r2SCAN+SOC run on Sc2RuZn2 (I4/mmm), (101) surface, 9.4 Å film (remark: doubtful: it includes the strain energy of another functional's geometry) finished: surface energy = 1.82 J/m2
HSE06 run on rhombohedral MgSc2Au4In (R-3m, #166), (11-20)-oriented surface, 11.7 Å thin film (remark: doubtful: it includes the strain energy of another functional's geometry) finished: surface energy = 1.07 J/m2
PBEsol run on tetragonal Ru2CoNi2Al5 (P4mm, #99), (110)-oriented surface, 6.2 Å thin film finished: surface energy = 2.20 J/m2
r2SCAN run on tetragonal CaCoNiGe2 (I-4m2, #119), (100)-oriented surface, 5.9 Å thin film (remark: doubtful) finished: surface energy = 1.43 J/m2
PBEsol run on monoclinic ordered Cd0.8Hg0.2O (C2/m, #12), (100)-oriented surface, 14.4 Å thin film finished: surface energy = 1.37 J/m2
PET-OMat-S (machine-learned potential) run on Ta3Se4 (P63/m), (11-20) surface, 10.0 Å film finished: surface energy = 1.24 J/m2
MS0 run on tetragonal niobyl arsenate (P4/n, #85), (100)-oriented surface, 6.6 Å thin film (remark: doubtful: it includes the strain energy of another functional's geometry) finished: surface energy = 0.88 J/m2
PBEsol+SOC run on Mn3N2 (R-3c), (0001) surface, 9.1 Å film (remark: doubtful: it includes the strain energy of another functional's geometry) finished: surface energy = 1.07 J/m2
PBEsol run on tetragonal MnGaSn (I4/mmm, #139), (001)-oriented surface, 18.3 Å thin film finished: surface energy = 0.96 J/m2
r2SCAN run on rhombohedral CuAl3 (R-3m, #166), (11-20)-oriented surface, 4.2 Å thin film finished: surface energy = 1.20 J/m2
r2SCAN run on trigonal LaSnSbO6 (P312, #149), (11-20)-oriented surface, 8.0 Å thin film finished: surface energy = 1.42 J/m2
r2SCAN+rVV10 run on SrO2 (C2/c), (010) surface, 3.8 Å film finished: surface energy = 1.01 J/m2
r2SCAN run on tetragonal ordered Cd0.2Zn0.8Te (I-4, #82), (100)-oriented surface, 19.4 Å thin film finished: surface energy = 0.58 J/m2
MACE-MPA-0 (machine-learned potential) run on Ca3W2N6 (I4/mmm), (101) surface, 7.6 Å film finished: surface energy = 1.00 J/m2
PET-OMat-S (machine-learned potential) run on orthorhombic WRhPt (Imm2, #44), (100)-oriented surface, 6.8 Å thin film finished: surface energy = 2.56 J/m2
r2SCAN+SOC run on tetragonal SrZn2InGa (I4mm, #107), (100)-oriented surface, 4.4 Å thin film (remark: doubtful: it includes the strain energy of another functional's geometry) finished: surface energy = 0.85 J/m2
r2SCAN run on tetragonal YTi2Co3 (P4/mmm, #123), (110)-oriented surface, 10.5 Å thin film finished: surface energy = 1.68 J/m2
r2SCAN run on tetragonal MnCo8 (I4/mmm, #139), (001)-oriented surface, 6.9 Å thin film finished: surface energy = 2.40 J/m2
HSE06 run on tetragonal Ti2Nb3N5 (I4/mmm, #139), (110)-oriented surface, 8.6 Å thin film (remark: doubtful: it includes the strain energy of another functional's geometry) finished: surface energy = 1.25 J/m2
PBEsol run on Cu2FeAlO4 (P-3m1), (11-20) surface, 5.6 Å film (remark: doubtful) finished: surface energy = 1.20 J/m2
PBEsol run on rhombohedral Fe3Pt (R-3m, #166), (0001)-oriented surface, 5.2 Å thin film finished: surface energy = 2.44 J/m2
LDA run on NiCu (R-3m), (10-11) surface, 4.3 Å film (remark: doubtful: it includes the strain energy of another functional's geometry) finished: surface energy = 2.84 J/m2
LDA run on hexagonal Mn2Te3 (P6_3/mcm, #193), (10-11)-oriented surface, 8.1 Å thin film (remark: doubtful: it includes the strain energy of another functional's geometry) finished: surface energy = 0.66 J/m2
optB88-vdW run on orthorhombic ordered Ga0.5In0.5As (Pmc2_1, #26), (110)-oriented surface, 3.6 Å thin film (remark: doubtful: it includes the strain energy of another functional's geometry) finished: surface energy = 0.49 J/m2
rev-vdW-DF2 run on half-Heusler lithium zinc arsenide (F-43m, #216), (110)-oriented surface, 16.6 Å thin film (remark: doubtful: it includes the strain energy of another functional's geometry) finished: surface energy = 0.65 J/m2
PBEsol run on scheelite-type RbO4I, (001)-oriented surface, 9.7 Å thin film finished: surface energy = 0.14 J/m2
PBEsol+SOC run on rhombohedral FrKCl2 (R-3m, #166), (11-20)-oriented surface, 4.7 Å thin film finished: surface energy = 0.17 J/m2
r2SCAN run on rhombohedral V3Ru3Ga2 (R3m, #160), (11-20)-oriented surface, 10.5 Å thin film finished: surface energy = 2.44 J/m2
r2SCAN run on tetragonal Ta2WAl (P4/mmm, #123), (110)-oriented surface, 9.4 Å thin film finished: surface energy = 2.35 J/m2
EAM (force field) run on orthorhombic Au2Cu (Pnma, #62), (100)-oriented surface, 8.3 Å thin film finished: surface energy = 1.57 J/m2
HSE06 run on tetragonal Nb4GaSb2 (I4/mcm, #140), (101)-oriented surface, 8.9 Å thin film (remark: doubtful: it includes the strain energy of another functional's geometry) finished: surface energy = 1.83 J/m2
PET-MAD-S 1.6 (machine-learned potential) run on trigonal TaMo2N3 (P-31m, #162), (10-10)-oriented surface, 8.6 Å thin film finished: surface energy = 2.60 J/m2